Simulation summary

HSE06 hybrid DFT predicts that rubidium copper indium chloride (Rb2CuInCl6) (Fmm2) has a calculated band gap of 2.79 eV.